DFT results

Within PBEsol with a finer k-mesh on r2SCAN+rVV10 geometries, an orthorhombic (Pca2_1) Hf₀.₅Zr₀.₅O₂(111) ferroelectric capacitor with Ru(0001) electrodes at zero bias (6 cation planes thick, ordered alloy, hcp Ru strained to fit the film, abrupt single-domain model, polarization counted from cubic fluorite, with 1/4 O removed for each outermost cation at its top interface, polarized toward the top interface) (remark: the same calculation in HSE06 missed its lab check) is found to have an electron barrier height for polarization directed away from the interface of 1.53 eV, a Schottky barrier for electrons ΦBn (P toward the contact) of 1.59 eV, a hole injection barrier at the electrode from which the polarization points away of 2.49 eV and a hole injection barrier at the electrode to which the polarization points of 2.43 eV.
Within LAK on r2SCAN geometries, an O atom (neighbours Ga at 1.80 Å (which has 4 O), Ga at 2.06 Å (6 O), In at 2.11 Å (5 O); 3.51 Å from the defect) at an O vacancy (charge 0; the missing O was bonded to 1 In, 1 Ga and 2 Zn; nearest metals Zn at 1.6 Å, Zn at 1.7 Å, In at 2.1 Å, Ga at 2.9 Å and Ga at 3.7 Å) in a-InGaZnO (In:Ga:Zn = 1:1:2) (remark: such values missed their lab check; a learned potential made the glass; includes a lasting rearrangement of the glass) is found to have a ¹⁷O QCC (C_Q) of 3.79 MHz and a quadrupole asymmetry parameter η of 0.84.
Within DLPNO-CCSD(T)/CBS//B3LYP-D4 plus ωB97M-V/SMD solvation with no outer waters, the substitution step from [NbOF(OH)₃(H₂O)]⁻ to [NbOF₂(OH)₂(H₂O)]⁻ in water (HF consumed, H₂O released) (remark: not checked against measurements, and ωB97M-V/SMD's mean absolute error on binding constants is 8.1 log units) is found to have a base-10 logarithm of the equilibrium constant at 25 °C of 9.6.
Within HSE06 (partly with r2SCAN force constants) + T-matrix and Boltzmann transport, the H_C defect in 4H-SiC (4H structure, H off-center at the quasicubic C site, 1×10²⁰ defects per cm³ in the +1 charge state, ignoring scattering by free carriers) (remark: the same calculation in r2SCAN missed its lab check on dopants that give free carriers; the defect's scattering is probably a little low; from a small supercell, whose images affect the defect strongly; rough, as an atom is too loosely held to be harmonic) is found to have a lattice thermal conductivity perpendicular to the c axis at 300 K of 129 W/(m·K) and a lattice thermal conductivity along the c axis at 300 K of 109 W/(m·K).
Within DFT (r2SCAN), a Zn atom (bonded to 5 O; 3.87 Å from the defect) at an O vacancy (charge +2; the missing O was bonded to 1 In, 1 Ga and 1 Zn; nearest metals Zn at 1.7 Å, Ga at 2.0 Å, In at 2.3 Å, Ga at 2.6 Å and Ga at 2.8 Å) in amorphous In-Ga-Zn oxide (In:Ga:Zn = 1:3:2) (remark: such values missed their lab check; a learned potential made the glass) is found to have a C_Q (e²qQ/h) of ⁶⁷Zn of -20.8 MHz and a quadrupole asymmetry parameter η of 0.84.
Within ωB97M-V/SMD//B3LYP-D4 with 12 explicit outer waters and a learned potential's vibrations, the aqueous conversion of [Zn(C3H5O3)(H2O)5]⁺ (octahedral, singlet, ligand bound by 1 carboxyl O, protonated at alcohol O) to [Zn(C3H5O3)(H2O)4]⁺ (octahedral, singlet, ligand bound by 1 alcohol OH and 1 carboxyl O, protonated at coordinated alcohol O) (balanced by liquid water; ligand, in any protonation state: L-lactate) (remark: not checked against measurements; unsure by about 10 kJ/mol) is found to have a standard Gibbs free energy change at 25 °C of 3.0 kJ/mol.
the gas-phase reaction GaMe2(Me-amd) → GaMe(Me-amd) + Me (Me-amd: N,N'-dimethylacetamidinato) was studied in ωB97M-V//PBE0-D3(BJ) (remark: not checked against measurements), where its bond dissociation enthalpy at 298 K equals 326.6 kJ/mol, its ΔG (298 K, 1 bar) equals 278 kJ/mol, its ΔG (500 K, 1 bar) equals 244 kJ/mol and its ΔG (700 K, 1 bar) equals 210 kJ/mol.
PH3 adsorbed on amorphous Al2O3 with 7.2 OH per nm² (coverage 0.90 per nm², intact) was studied in rev-vdW-DF2//r2SCAN+rVV10 (remark: not checked against measurements; one small patch, and a learned potential made the glass; the surface is metastable, as it has a lower form), where its adsorbate binding energy Eb (more negative = stronger binding) equals -0.46 eV.
Within hybrid DFT (HSE06), a V atom occupying the Zr lattice site in an unsupported 1T-ZrSe₂ monolayer (remark: a carrier spreads over the cell; such sites, shapes and spins missed their lab check) is found to have a d_min(V–Se) in charge state 0 of 2.62 Å and a net Bader charge of V in the 0 charge state of 1.46 e.
the gas-phase ion-pair formation e⁻ + BMe2(NMe2) → BMe2⁺ + NMe2⁻ + e⁻ was studied in r2SCAN-D4//ωB97X-D3(BJ) (remark: not checked against measurements), where its reaction threshold energy from thermochemistry at 0 K equals 10.58 eV.
gaseous Ca(dmap)2 (dmap: 1-dimethylamino-2-propoxo) was studied in PBE0-D3(BJ), where its r(Ca-O) between the central atom and the ligand equals 2.128 Å, its r(Ca-N) between the central atom and the ligand equals 2.514 Å, its central Ca atomic charge from intrinsic atomic orbitals equals 1.81 e and its central-atom Ca charge from Bader charge analysis equals 1.60 e.
Within RPBE//rev-vdW-DF2, the reaction Al(N(CH3)2)2(Cp)* → Al(N(CH3)2)2* + (Cp)* on Al-terminated Al3Ti(110) (remark: this method puts whole depositions too far uphill) is found to have a reaction energy with each species adsorbed separately of -0.62 eV.
The etch reaction LaF3(s) + CH3CN(g) → LaF3(CH3CN)(g) of bulk solid phase of LaF₃ [P-3c1] was studied in HSE06-D3(BJ)//r2SCAN+rVV10 (remark: only r2SCAN+rVV10 has a lab check's verdict), where its ΔE_rxn per atom removed (overall reaction) equals 3.49 eV.
Within scalar-relativistic LDA, an isolated neutral C–Cr atom pair (lowest-energy spin-unrestricted solution found) (remark: unlike r2SCAN's) is found to have an excess of α over β electrons at an interatomic distance of 0.5 Å of 0.00, an excess of α over β electrons at an interatomic distance of 0.7 Å of 2 and an excess of α over β electrons at an interatomic distance of 0.8 Å of 2.
Within ωB97M-V//ωB97X-D3(BJ), gaseous POI2⁺ (cation of: diiodooxophosphorus) is found to have a ground-state multiplicity of 1.
An O atom (neighbours In at 2.05 Å (which has 5 O), Zn at 2.06 Å (4 O), Zn at 2.06 Å (4 O), Zn at 2.09 Å (4 O)) in low-density a-InGaZnO₄ (ρ = 5.24 g/cm³) (non-defective cell, melt-quench realization 4, spectrum broadened by 1 eV, photon energies calibrated using the experimental ZnO peak) was studied in r2SCAN with half a core hole (remark: such values missed their lab check; a learned potential made the glass), where its O K-edge XANES onset energy at σ = 0.25 Mb equals 531.17 eV, its centroid energy of the O K-edge absorption spectrum between 528 and 548 eV equals 538.41 eV, its O K-edge XANES peak energy (peak 1 of 2) equals 536.8 eV and its energy of the 2nd of 2 maxima in the oxygen K-edge X-ray absorption spectrum equals 547.0 eV.
An O atom (bonded to 1 Ga and 2 Zn; 3.99 Å from the defect) at an O vacancy (charge +2; the missing O was bonded to 2 Ga and 1 Zn; nearest metals Ga at 1.9 Å, Ga at 2.0 Å, Zn at 2.2 Å, Zn at 3.1 Å and Ga at 3.2 Å) in a-GaZnO (Ga:Zn = 1:1) was studied in HSE06 on r2SCAN geometries (remark: such values missed their lab check; a learned potential made the glass), where its ¹⁷O QCC (C_Q) equals -3.85 MHz.
Within r2SCAN-D4//ωB97X-D3(BJ), the gas-phase dissociative electron attachment e⁻ + SnCl3(StBu) → SnCl2(StBu)⁻ + Cl (remark: not checked against measurements) is found to have a reaction threshold energy from thermochemistry at 0 K of 0.08 eV.
An O atom (bonded to 3 In and 1 Zn; 2.58 Å from the defect) at an O vacancy holding one H (charge +1; as H on metal; the missing O was bonded to 1 In, 1 Ga and 1 Zn; nearest metals Zn at 1.8 Å, Ga at 2.0 Å, In at 2.7 Å, Zn at 3.3 Å and Zn at 3.4 Å) in a-InGaZnO (In:Ga:Zn = 5:1:6) was studied in HSE06 on r2SCAN geometries (remark: such values missed their lab check; a learned potential made the glass), where its ¹⁷O QCC (C_Q) equals -1.51 MHz.
Within ωB97M(2) with measured sublimation enthalpies and rev-vdW-DF2's formation energy of the solid, the reaction NbH3Cp2(g) + Si2Cl6(g) + 5/2 H2(g) → NbSi2(s) + 2 CpH(g) + 6 HCl(g) (remark: the same calculation in ωB97M-V missed its lab check) is found to have an enthalpy of reaction at 298 K of 3.79 eV.
polar o-Hf₀.₅Zr₀.₅O₂ with 6.25% of the cations replaced by Ge (film orientation (001), biaxial strain +2%, alloy model: one Hf₁₅Zr₁₅Ge₂O₆₄ SQS, domain state: single, tensor axes: 1 = long axis, 3 = P direction from the fluorite reference) was studied in DFT (LDA) (remark: not checked against measurements), where its stiffness coefficient C44 equals 81 GPa, its stiffness coefficient C55 equals 51 GPa and its stiffness coefficient C66 equals 90 GPa.
defect complex of an oxygen vacancy and an added fluorine atom near the a-Al₂O₃/a-In₃GaZn₂O₈ heterointerface (2.6 Å into the a-In₃GaZn₂O₈ from interface 1) was studied in HISS (remark: one site in one model; the defect moves or rebonds away from this site; a lower structure may be missing; not checked against measurements), where its ΔE of the passivation reaction with F₂ molecules as reference, EF = midgap of a-In₃GaZn₂O₈ (ΔE < 0 exothermic) equals -3.51 eV and its reaction energy for passivating the defect with HF and liberating 1/2 H₂, Fermi level at the middle of the amorphous In₃GaZn₂O₈ band gap (exothermic negative) equals -0.47 eV.
the gas-phase dissociative electron attachment e⁻ + InMe2(tBu) → InMe2⁻ + tBu was studied in ωB97M-V//ωB97X-D3(BJ) (remark: not checked against measurements), where its reaction threshold energy from thermochemistry at 0 K equals 0.98 eV.
loss of neutral OH from RhCl(OH)⁻ to form RhCl⁻ in the gas phase was studied in ωB97M-V//ωB97X-D3(BJ) (remark: not checked against measurements; spin-contaminated), where its E_diss at 0 K equals 4.02 eV.
A Ta atom (bonded to 6 O at 1.90 to 2.15 Å and 1 N at 2.81 Å; 2.7 Å into the amorphous Ta2O5 from the electrode's outer plane) in a stack of a-Ta₂O₅ between two TiN(001) contacts (5.2 extra O/nm²) was studied in LAK ΔSCF on r2SCAN geometries (remark: atoms' shifts narrowly missed their lab check; one small model of the interface; the shift's zero is unsure by a few tenths of an eV), where its tantalum 4f binding energy minus its average over the amorphous Ta₂O₅ region 3 to 5.5 Å away from the metal equals -0.17 eV.
Within LAK on r2SCAN geometries, a Zn atom (bonded to 5 O at 1.93 to 2.41 Å) in a-InZnO (In:Zn = 5:1) (pristine, quenched model 1) (remark: such values missed their lab check; a learned potential made the glass) is found to have a C_Q (e²qQ/h) of ⁶⁷Zn of 31.3 MHz.
Within r2SCAN+rVV10, an inhibitor layer of CF3COOH (bound by CF3COOH → C2OF3* + O* + ½ H2) on bare Mo(110) surface (in-plane cell area 1.54 nm², areal density of 0.7 molecules/nm²) (remark: the first product reacted further) is found to have an electron work function of 4.98 eV.
Within hybrid DFT (HSE06), the C_O defect in hexagonal La₂O₃ [P-3m1] (minimum-energy configuration at every charge state) (remark: the supercell may bias an open shell's anisotropy; not checked against measurements) is found to have a hydrostatic strain-induced shift in formation energy for charge state q = -1 at ΔV/V = -1.5%, with EF at the valence band maximum of 96 meV, a hydrostatic strain-induced shift in formation energy for charge state q = -1 at ΔV/V = +1.5%, with EF at the valence band maximum of -93 meV, an E_form(ε_biax = -2%) − E_form(ε_biax = 0), (001) plane, q = -1, EF = EV of 43 meV, an E_form(ε_biax = +2%) − E_form(ε_biax = 0), (001) plane, q = -1, EF = EV of -168 meV, an E_form(ε = -1%) − E_form(ε = 0), uniaxial σ ∥ [100], q = -1, EF = EV, lowest-energy orientation of -27 meV and an E_form(ε = +1%) − E_form(ε = 0), uniaxial σ ∥ [100], q = -1, EF = EV, lowest-energy orientation of -24 meV.
Within PBEsol on r2SCAN geometries, an extra Mo atom in PSG with P:Si = 1:8 (in charge state 0, mean value across supercells) (remark: not checked against measurements; the glass is a bond-switching model; a lower path may be missing; an electronic state is unsure; a saddle is unconfirmed) is found to have a diffusion barrier for 10 Å of travel starting at the global-minimum site of 3.64 eV.
Interstitial Cu in zinc-blende CdS [F-43m] (in the growth that favours it most, with chemical potentials relative to the elements of 0 eV for Cu) was studied in r2SCAN with HSE06 band edges (remark: a lower state may be missing; the defect may not keep this charge in a larger cell; not checked against measurements), where its E_form at the VBM (q = +2) equals -0.13 eV.
Al(C2H5)3I adsorbed on Al-terminated γ-TiAl(110) was studied in RPBE//rev-vdW-DF2 (remark: the same calculation in rev-vdW-DF2 missed its lab check), where its E_form using solid Al and CH₄, HI and H₂ gases as references equals 3.81 eV.
The reaction MoO2Cl2 → MoO2Cl* + Cl* on Ru(0001) + (2×2)-O_hcp at θ = 1/4 (1.01 nm² periodic slab model) was studied in RPBE//r2SCAN+rVV10 (remark: not checked against measurements), where its reaction energy from the separated reactants to the adsorbed products, with the surface annealed equals -1.06 eV.